Calculated properties

With DFT-PBEsol, we obtain for FeCo2Pd (C2/m) an average distance from the Pd site to its 14 nearest neighbors of 2.668 Å.